With PBE, we obtain for Mg₂HgSn₂S₅ (space group I4/mmm) a formation enthalpy of -0.7 eV per atom.
With PET-OMat-S (machine-learned potential), we obtain for Ge3Si (space group P-6m2) a formation enthalpy of 0.0 eV per atom.
Calculations on GaIn₃Sb₄ (space group Amm2) with PBEsol yield a formation enthalpy of -0.1 eV per atom.
Calculations on GeO2 (space group Pa-3) with MACE-MPA-0 (machine-learned potential) yield a formation enthalpy of -1.6 eV per atom. Measurements on GeO2 (phase not stated) find a formation enthalpy of -580 kJ/mol (298 K).
With LDA, we obtain for Hf₃Pt (space group P6₃/mmc) a formation enthalpy of -0.4 eV per atom.
Calculations on NbTi₂O₆ (space group C222) with r2SCAN (remark: doubtful: it includes the strain energy of another functional's geometry) yield a formation enthalpy of -2.9 eV per atom.
With PBE+D2, we obtain for YSc₂InN₄ (space group R3m) (remark: doubtful: it includes the strain energy of another functional's geometry) a formation enthalpy of -1.4 eV per atom.
With WC, we obtain for cubic perovskite calcium titanium trioxide (relaxed from Cmmm) (remark: doubtful: it includes the strain energy of another functional's geometry) a formation enthalpy of -3.3 eV per atom. Measurements on CaTiO3 (Pnma) find a formation enthalpy of -1660.6 kJ/mol (298 K).